DFT results

cubic ZrIr3(111) on top of hcp Er(0001) by r2SCAN+rVV10 → work of separation 4.33 J/m², shortest distance across 2.59 Å, contact potential 1.49 eV
PtTeSe/Mo0.25W0.75Se2 vdW heterojunction by HSE06 with r2SCAN's spin-orbit shift → theoretical lower sheet's gap 1.74 eV, theoretical upper sheet's gap 1.13 eV
zinc-blende ZnTe(110)/cubic PbS(100) heterojunction, coincidence cell 2 by r2SCAN+rVV10 with HSE06 band edges → valence offset (film less substrate) 0.127 eV, conduction offset (film less substrate) 1.72 eV
Ga(010)/1L GeS contact by r2SCAN+rVV10 with HSE06 band edges (remark: the sheet didn't stay whole; this method failed a lab check: a barrier's change between two contacts, against spectra) → electron barrier 0.961 eV, hole barrier 1.44 eV
Pm-3m VIr3(100) on Fd-3m Ca2Ta2O7(100) by r2SCAN+rVV10 → shortest distance across 1.76 Å, interface dipole -0.0467 eV
ferroelectric orthorhombic ZrO2(100)/cubic Rb2PtCl6(100) heterojunction by r2SCAN+rVV10 with HSE06 band edges → valence offset (film less substrate) -0.391 eV, conduction offset (film less substrate) 2.10 eV
monolayer WSSe (Se side down) on TiTe2 by r2SCAN+rVV10 with HSE06 band edges (remark: this method failed a lab check: a barrier's change between two contacts, against spectra) → electron barrier 1.61 eV, hole barrier 0.318 eV
chalcopyrite MgGeAs2(100) on top of orthorhombic AlGaN2(010) [wurtzite (10-10)] by r2SCAN+rVV10 → work of separation 1.59 J/m², shortest distance across 1.96 Å, interface dipole 0.652 eV
TaN(10-10) (P-62m) on a monoclinic ScAl3N4(010) [wurtzite (11-20)] substrate by r2SCAN+rVV10 with HSE06 band edges (remark: this method failed a lab check: a barrier's change between two metals on one substrate) → electron barrier 1.80 eV, hole barrier 3.24 eV
hexagonal C(0001) on a chalcopyrite ZnSnSb2(101) substrate by r2SCAN+rVV10 with HSE06 band edges (remark: this method failed a lab check: a barrier's change between two metals on one substrate) → electron barrier 0.291 eV, hole barrier 0.0709 eV
hexagonal BaAgP(10-10) on top of orthorhombic GeS(100) by r2SCAN+rVV10 → work of separation 0.516 J/m², shortest distance across 2.67 Å, interface dipole -0.307 eV
I-4 Cu2ZnSnSe4(001) on I41/amd In2S3(001) by r2SCAN+rVV10 → work of separation 0.866 J/m², shortest distance across 2.27 Å, interface dipole 0.0665 eV
CsCl-type PrCd(100) on a scheelite CaWO4(001) substrate by r2SCAN+rVV10 with HSE06 band edges (remark: this method failed a lab check: a barrier's change between two metals on one substrate; 4f levels left out) → electron barrier 0.447 eV, hole barrier 5.13 eV
interface of InGaAs (12.5% In) with Al0.75Ga0.25As0.75P0.25, strained to GaAs (001) by HSE06+SOC → electron barrier from the first layer into the second 0.264 eV, hole barrier from the first layer into the second 0.567 eV, theoretical first layer's gap 1.09 eV, theoretical second layer's gap 1.92 eV
indium pyrosilicate (P21/c) by r2SCAN → energy of formation -2.51 eV per atom
Im-3m Mo(100) on R-3m Ba3As2O8(01-12) by r2SCAN+rVV10 with HSE06 band edges (remark: this method failed a lab check: a barrier's change between two metals on one substrate) → electron barrier 1.64 eV, hole barrier 4.63 eV